Calculated properties

hexagonal MoC (P6_3mc)
functional: GGA-PBE
electronic density of states near the Fermi level (within about 0.2 eV): 0.414 states/eV per atom

rhombohedral AlRh4Zr2Sb (R-3m), ε_biax = -2% in the (0001) plane
functional: r²SCAN
electronic density of states near the Fermi level (within about 0.2 eV): 0.333 states/eV per atom
strain energy: 11.29 meV per atom
average in-plane normal stress (+ tensile, − compressive): -5.566 GPa

monoclinic In2SbBi (P2_1/m)
functional: TPSS
electronic density of states near the Fermi level (within about 0.2 eV): 0.269 states/eV per atom

rock-salt NiO, ε_biax = -1.5% in the (001) plane
functional: TPSS
remark: not the ground state
electronic density of states near the Fermi level (within about 0.2 eV): 0.298 states/eV per atom
mean magnitude of the group velocity on the Fermi surface: 2.779 10⁵ m/s
spin polarisation of the electronic states near the Fermi level: 11.88 %
maximum site-projected spin moment: 1.576 μB
experiment: unstrained NiO (Fm-3m): ordered moment = 2 μB (for Ni, bulk)

rhombohedral Pb2Sn2CGe3 (R3m)
functional: SCAN
electronic density of states near the Fermi level (within about 0.2 eV): 0.170 states/eV per atom

orthorhombic InBAsSb (Pmm2), ε_biax = +1% in the (001) plane
functional: PBE+D3
electronic density of states near the Fermi level (within about 0.2 eV): 0.383 states/eV per atom
mean magnitude of the group velocity on the Fermi surface: 6.895 10⁵ m/s

Li2CoMnO4 (I-4m2)
functional: GGA-PBEsol
electronic density of states near the Fermi level (within about 0.2 eV): 0.260 states/eV per atom
spin polarisation of the electronic states near the Fermi level: 4.18 %
maximum site-projected spin moment: 3.134 μB

tetragonal Al5Cu3Pt2 (P4/mmm)
functional: revPBE
remark: doubtful
electronic density of states near the Fermi level (within about 0.2 eV): 0.296 states/eV per atom